DFT results

compound; space group; system; method; remark; result; observed
Ru7Mo3; P-6m2; -; r2SCAN; -; density of states within about 0.2 eV of the Fermi level 0.887 states/eV per atom; -
Ni3Cu5; P4mm; -; r2SCAN; -; "lattice constant a 3.526 Å; lattice constant c 7.095 Å; density 9.294 g/cm³; mean distance to the nearest neighbour 2.477 Å; shortest distance from Ni to its first shell of neighbours 2.458 Å; longest distance from Ni to its first shell of neighbours 2.519 Å"; -
Mo2Rh3; I4/mmm; on the lattice of Hf2Rh3; PBEsol; -; density of states within about 0.2 eV of the Fermi level 1.546 states/eV per atom; -
CTe2; P4_2/mnm; -; rev-vdW-DF2; -; mean electron effective mass 0.59 m_e; -
B8 BaO; -; -3% biaxial strain in the (10-10) plane, other dimensions held; LDA; -; mean electron effective mass 0.48 m_e; unstrained BaO (phase not stated): electron mass 0.59 m_e (600 K, Hall mobility)
Al3N2As; I-4m2; +1.5% biaxial strain in the (001) plane; PBEsol; without LO-TO splitting; highest zone-center phonon frequency 615 cm-1; -
Mg3ZnIn2P2N8; P1; -; PET-OMat-S (machine-learned potential); -; lowest optical phonon at the zone centre (negative if imaginary) 107.4 cm⁻¹; -
C6H10F6N2Si; P2/c; at 4 GPa; HSE06+D3; -; "longest distance from C to its first shell of neighbours 1.442 Å; change in volume -13.34 %"; -
Mg2HgC3N6; C2/m; -; PBEsol; -; "shear modulus (Hill average) 25.81 GPa; Young's modulus (Hill average) 71.11 GPa; Poisson's ratio (Hill average) 0.378; longitudinal speed of sound in a polycrystal 5.502 km/s; transverse speed of sound in a polycrystal 2.440 km/s"; -
Eu3SnSeTe3; R3m; -; HISS; -; largest spin moment on one atom 6.973 μB; -
MgZn3Se4; Cm; Cm order with 42% unlike pairs; r2SCAN+D3(BJ)-ATM; -; volume 23.3 Å³/atom; -
Ir3RhAl4; P2/m; -; r2SCAN; -; "reflectance at 589 nm 53.53 %; refractive index at 589 nm 2.743; extinction coefficient at 589 nm 3.099; refractive index at 193 nm 2.122; extinction coefficient at 193 nm 1.701"; -
C5H4Br2OS2; C2/c; at 2 GPa; r2SCAN+D3(BJ); -; "longest distance from S to its first shell of neighbours 1.764 Å; change in volume -10.65 %"; -
VFeCoGe; P4mm; -; TM; -; calculated band gap 0.00 eV; -
NbRuSi; P-62m; -; PBEsol; -; density of states within about 0.2 eV of the Fermi level 0.730 states/eV per atom; -
Sr2Nb2O7; Cmc21; -2% uniaxial strain along [100]; HSE06; -; calculated smallest direct gap 4.604 eV; unstrained Sr2Nb2O7 (layered perovskite, Cmc21): band gap 4.0 eV
FeCo10Ni; Pmm2; at 20 GPa; HSE06; -; "density of states within about 0.4 eV of the Fermi level 0.318 states/eV per atom; spin polarisation near the Fermi level -38.16 %; largest spin moment on one atom 3.146 μB"; -
CoPtAl6; R3m; -; PBEsol; -; net magnetic moment 0.12 μB/atom; -
UCo2Ni2Sn; Imm2; +2.4% biaxial strain in the (100) plane; r2SCAN; doubtful: the average over energy may be far from the value at the Fermi level itself, and can even change the other way; density of states within about 0.2 eV of the Fermi level 1.129 states/eV per atom; -
TiMnRhGe; F-43m; -; r2SCAN; -; volume 13.1 Å³/atom; -
Nd2CuO4; I4/mmm; at 3 GPa; PBEsol+DMFT; -; "largest lasting moment of a d shell in the paramagnet 0.174 μB; largest instantaneous moment of a d shell 0.766 μB; mass enhancement of the quasiparticles 1.690"; -
PdInF6; P-1; -1.2% uniaxial strain along [100]; r2SCAN; -; volume 13.5 Å³/atom; -
WPt2Ni2; C2/m; -; MACE-MPA-0 (machine-learned potential); -; volume 13.8 Å³/atom; -
MgMn2NbO6; P1; -; PBEsol+DMFT; -; calculated band gap 2.03 eV; -